{"formula": "CHfInNOSc3Sr", "sg": "Cmcm, #63", "xc": "r²SCAN", "remark": "the magnetic order is undecided", "net magnetic moment [μB per atom]": 0.06}
{"formula": "AgCuGa2Se2Te2", "sg": "C2, #5", "xc": "r2SCAN+rVV10", "net magnetic moment [μB per atom]": 0.00}
{"formula": "CrN7Ni2Th4", "sg": "Immm, #71", "xc": "r2SCAN+rVV10", "net magnetic moment [μB per atom]": 0.01}
{"formula": "PaPt5Si", "sg": "P4/mmm, #123", "xc": "r²SCAN", "net magnetic moment [μB per atom]": 0.00}
{"formula": "orthorhombic GeN2Zn", "xc": "r²SCAN", "net magnetic moment [μB per atom]": 0.00}
{"formula": "BiLaPbY", "sg": "Cmcm, #63", "xc": "r²SCAN", "net magnetic moment [μB per atom]": 0.00}
{"formula": "Ag2HgGeTeSe3", "sg": "Cm", "xc": "r2SCAN+rVV10", "net magnetic moment [μB per atom]": 0.00}
{"formula": "DyPdSb", "sg": "Pnma", "xc": "r²SCAN", "remark": "4f moments left out", "net magnetic moment [μB per atom]": 0.00}
{"formula": "AlB2-type B2Y", "sg": "P6/mmm, #191", "xc": "r²SCAN", "net magnetic moment [μB per atom]": 0.00}
{"formula": "spinel CoO4V2", "experiment": "saturation moment per atom = 0.19 μB (spinel)", "xc": "r²SCAN", "net magnetic moment [μB per atom]": 0.14}
{"formula": "Ga4Sn3Zr10", "sg": "P31m, #157", "xc": "r²SCAN", "net magnetic moment [μB per atom]": 0.00}
{"formula": "Ag3F5", "sg": "C2/m", "xc": "r²SCAN", "remark": "the magnetic order is undecided", "net magnetic moment [μB per atom]": 0.12}
{"formula": "InTa8Te", "sg": "P4/nmm, #129", "xc": "r2SCAN+rVV10", "net magnetic moment [μB per atom]": 0.00}
{"formula": "HfO10Ti4", "sg": "P-421m, #113", "xc": "r2SCAN+U", "net magnetic moment [μB per atom]": 0.00}
{"formula": "O4TiV", "sg": "P2/m, #10", "xc": "r2SCAN+U", "remark": "the magnetic order is undecided", "net magnetic moment [μB per atom]": 0.17}
{"formula": "RbHgF3", "sg": "P63cm", "xc": "HSE", "net magnetic moment [μB per atom]": 0.00}
{"formula": "TiTa2ON4", "sg": "Cmcm", "xc": "HSE", "net magnetic moment [μB per atom]": 0.00}
{"formula": "Ga4KNa3Te8", "sg": "P422, #89", "xc": "r2SCAN+rVV10", "net magnetic moment [μB per atom]": 0.00}
{"formula": "Ac2N3Pt", "sg": "Immm, #71", "xc": "r2SCAN+rVV10", "net magnetic moment [μB per atom]": 0.00}
{"formula": "Ge2Nb3", "sg": "P4/mbm, #127", "xc": "r²SCAN", "net magnetic moment [μB per atom]": 0.00}
{"formula": "Al8Cl8O7", "sg": "Cmm2, #35", "xc": "r2SCAN+rVV10", "net magnetic moment [μB per atom]": 0.00}
{"formula": "Ba3HgTe3", "sg": "P4/nmm", "xc": "r2SCAN+rVV10", "net magnetic moment [μB per atom]": 0.00}
{"formula": "B2La2N2Ni2OSr", "sg": "I4/mmm, #139", "xc": "r2SCAN+rVV10", "remark": "the magnetic order is undecided", "net magnetic moment [μB per atom]": 0.06}
{"formula": "CaSiF6", "sg": "P4/nmm", "xc": "r²SCAN", "net magnetic moment [μB per atom]": 0.00}